Calculated properties

With DFT-r2SCAN, we obtain for an In vacancy next to an interstitial H atom (V<sub>In</sub>–H<sub>i</sub>) in CuAu-I ordered InGaAs<sub>2</sub> (space group P-4m2) (In and Ga in alternate (001) planes (the real alloy is mostly random), charge -2, Cs symmetry, local vibrational mode: the highest of 3, mainly a stretch of As-H) a H→D isotope shift of the defect's harmonic vibrational frequency of -620.5 cm⁻¹ and a harmonic isotopic frequency ratio ω_H/ω<sub>D</sub> (D substituted for the H atom of the defect) of 1.405. With PBEsol on HSE06 geometries, we obtain for F replacing O next to Sc replacing Hf (F<sub>O</sub>–Sc<sub>Hf</sub>) in HZO (space group Pc) (polar orthorhombic phase, Hf and Zr in alternate (001) planes, charge -1, spin 1/2, on the O site with 2 Hf and 1 Zr at a mean 2.11 Å, about C1 symmetry, nucleus: Zr with 6 O at 2.08 to 2.27 Å and 1 F at 2.34 Å, with the most spin) a net unpaired spin inside the atomic Voronoi polyhedron of 0.338 electrons. With optB86b-vdW, we obtain for a GaSe-type In<sub>2</sub>SeTe bilayer in AbbA CbbC stacking with the layers facing each other through their Se planes, each layer Se-In-In-Te from the interface outward (stacking sequence read from the bottom up, capital letters denote anions) (remark: not checked against measurements) a vacuum-aligned VBM (upper-side vacuum) of -5.323 eV and a conduction band edge with respect to the vacuum level above the slab of -4.564 eV. With PBEsol on HSE06 geometries, we obtain for C replacing N next to Mg replacing B (C<sub>N</sub>–Mg<sub>B</sub>) in c-boron nitride (charge +1, spin 1/2, about C1 symmetry, nucleus: B with 4 N at 1.52 to 1.58 Å, 1.52 Å from the atom with the most spin) (remark: probably depends on the cell's size) a ¹¹B isotropic HFCC of -7.45 MHz, a ¹¹B anisotropic hyperfine constant b (A∥ = a + 2b) of 0.69 MHz, a ¹¹B nuclear quadrupole coupling eQV_zz/h of 0.34 MHz and a net unpaired spin inside the atomic Voronoi polyhedron of 0.000 electrons. Calculations on gaseous Hf(OMe)4(PH3) (name: tetramethoxo(phosphine)hafnium) with binary-encounter-Bethe (BEB) theory on G0W0 levels//ωB97X-D3(BJ) (remark: not checked against measurements) yield an ionization rate constant K<sub>iz</sub> for Maxwellian electrons at T<sub>e</sub> = 2 eV of 7.5e-16 m³/s, an ionization rate constant K<sub>iz</sub> for Maxwellian electrons at T<sub>e</sub> = 3 eV of 6.1e-15 m³/s, an ionization rate constant K<sub>iz</sub> for Maxwellian electrons at T<sub>e</sub> = 5 eV of 3.9e-14 m³/s and an ionization rate constant K<sub>iz</sub> for Maxwellian electrons at T<sub>e</sub> = 10 eV of 2e-13 m³/s. With G0W0@ωB97X-D3(BJ)//ωB97X-D3(BJ), we obtain for gaseous GeCl2(OEt) (name: dichloro(ethoxo)germanium) (remark: not checked against measurements) a BE of occupied level 13 (levels counted from the highest, degeneracies grouped) of 14.1 eV, a BE of occupied level 14 (levels counted from the highest, degeneracies grouped) of 14.1 eV, a BE of occupied level 15 (levels counted from the highest, degeneracies grouped) of 15.0 eV, a BE of occupied level 16 (levels counted from the highest, degeneracies grouped) of 16.0 eV, a BE of occupied level 17 (levels counted from the highest, degeneracies grouped) of 16.6 eV and a BE of occupied level 18 (levels counted from the highest, degeneracies grouped) of 17.7 eV. Calculations on Ir replacing Si (Ir<sub>Si</sub>) in cubic ruthenium monosilicide (space group Pm-3m) with DFT-r2SCAN (remark: not checked against measurements) yield a solution energy of Ir relative to bulk Ir and bulk Si of 2.90 eV. Calculations on HCl(ads) → Cl(ads) + H(ads) on Mo(321) with 7.2 Cl atoms per nm² preadsorbed (surface cell area 1.11 nm²) with RPBE//rev-vdW-DF2 (remark: the saddle has no imaginary mode on a rigid slab; the saddle is mainly another motion than the bond's breaking; the reactant is unbound in this method, so this means little) yield an activation energy (E<sub>a</sub>) relative to the adsorbed reactant state of 0.14 eV. With DFT-r2SCAN, we obtain for a near-interface Ge dangling bond with two Si and one Ge back-bonds at SiO<sub>2</sub> on strain-relaxed Si<sub>0.5</sub>Ge<sub>0.5</sub>(001) (0.5 Å into the Si0.5Ge0.5 from interface 2, total charge 0, reaction: Ge-H → bare Ge + H on a nearby anion) (remark: one path at one site in one model; the end is hardly a minimum; the same calculation in HSE06 missed its lab check) a reverse barrier of 0.01 eV and a reaction energy of 1.88 eV. With PBEsol (partly with r²SCAN force constants) + T-matrix and Boltzmann transport, we obtain for an interstitial As atom (As<sub>i</sub>) in gallium(III) nitride (charge state +3, free-carrier scattering neglected, directionally averaged) (remark: the same calculation in r2SCAN missed its lab check on dopants that give free carriers; the defect's scattering is probably a little low; rough, as it's largely extrapolated to long waves; rough, as an atom is too loosely held to be harmonic) a κ<sub>ph</sub> (T = 300 K, n<sub>def</sub> = 1 × 10²¹ cm⁻³) of 17.6 W/m-K. Calculations on MgZnO<sub>2</sub> (Pmc2₁) with Nb replacing 3.12% of the Mg atoms, a dopant density of 6.6×10²⁰ cm⁻³ (neutral dopants arranged periodically in an ordered alloy, fixed undoped r2SCAN cell, without spin-orbit interaction) with TASK on r²SCAN geometries (remark: not checked against measurements) yield a root-mean-square matrix element for electron scattering by dopants, multiplied by the cell volume, at wavevector transfer 0.56 Å⁻¹ and 0.78 eV from the band edge of 96 eV Å³. With HSE06 (partly with r²SCAN force constants) + T-matrix and Boltzmann transport, we obtain for an interstitial B atom (B<sub>i</sub>) in silicon (charge state -1, free-carrier scattering neglected) (remark: the same calculation in r2SCAN missed its lab check on dopants that give free carriers; rough, as it's largely extrapolated to long waves; rough, as its electronic state depends on the k-points) a κ<sub>ph</sub> (T = 300 K, n<sub>def</sub> = 1 × 10²¹ cm⁻³) of 28.6 W/m-K.